Calculated properties

## HfGaN2F (#187)
r2SCAN+rVV10 results
volume per atom: 12 Å^3/atom

## Hg3Se2 (P-421m)
r2SCAN+rVV10 results
remark: doubtful: it includes the strain energy of another functional's geometry
ΔHf: 0.0 eV per atom